Calculated properties

Task: estimate the r²SCAN+D3(BJ) result for a neutral Se-on-Mo antisite in NbMoS2Se2 [P-6m2] (24-atom cell).
Answer: average outward relaxation of the first-neighbor shell around the defect 0.111 angstrom and largest displacement magnitude among host-lattice atoms 0.167 angstrom

Task: estimate the r2SCAN meta-GGA result for a neutral Pd monovacancy (V_Pd) (site 1 of 7) in Pt2Pd13 [P-1] (30-atom cell, Pd-rich).
Answer: E_form 1.2 eV

Task: estimate the DFT (PBEsol) result for a neutral Pt monovacancy (V_Pt) (8-fold site) in Ca2Pt3InGa4 [P-4m2] (30-atom cell, from the pure elements).
Answer: E_form 1.8 eV

Task: estimate the PET-MAD-S 1.6 (machine-learned potential) result for ordered BaPt2As0.25P0.75 [C222].
Answer: Hill shear modulus 26.18 GPa, VRH Young's modulus 71.48 GPa, frequency of the highest optical mode at Γ in the computed cell 510.5 cm-1, ΔE_mix vs. I41/amd BaPt2P and I41/amd BaPt2As -1.616 meV/atom, ν_H 0.365 and v_L (polycrystal) 3.734 km/s

Task: estimate the MACE-MPA-0 (machine-learned potential) result for Sc6CoNiIn4 [I4/mmm].
Answer: transverse acoustic velocity v_T in polycrystalline form 2.525 km/s and Debye temperature from elastic constants 307.7 K

Q: What does r2SCAN meta-GGA give for the (11-20) NiAgCu3 surface [R3m] (6.5 Å film)?
A: The average nearest-neighbour interatomic distance is 2.448 angstrom, the extent of the slab's atomic coordinates along the surface normal is 5.847 angstrom and the shortest interatomic distance d_min is 2.319 angstrom.

Q: What does DFT (PBEsol) give for a neutral C monovacancy (V_C) (next to 3 Ti and 3 Zr) in Zr2WTi2C5 [R3m] (40-atom cell)?
A: The electronic DOS in a window of about ±0.4 eV centered on the Fermi energy is 0.312 states/eV per atom.

Q: What does DFT (PBEsol) give for the (100) Na2CdSnS4 surface [I-4] (6.4 Å film)?
A: The E_vac − E_VBM is 6.0 eV.

Q: What does r2SCAN meta-GGA give for In2Al5P2As5 [Cm]?
A: The unit-cell parameter a is 17.64 angstrom, the unit-cell edge length b is 4.051 angstrom and the unit cell dimension c is 9.948 angstrom.

Q: What does HSE06 hybrid DFT give for TiTa4Mo5 [P4/mmm] (remark: doubtful: it includes the strain energy of another functional's geometry)?
A: The formation energy is -0.1 eV atom⁻¹.

Q: What does r²SCAN+SOC give for a neutral Sb-on-Te antisite in AuSbTe2 [Cmmm] (32-atom cell, from the pure elements) (remark: doubtful: it includes the strain energy of another functional's geometry)?
A: The E_form is -0.1 eV.

Task: estimate the PET-MAD-S 1.6 (machine-learned potential) result for Ta2Mo9 [P-1].
Answer: cell volume per atom 16 Å^3/atom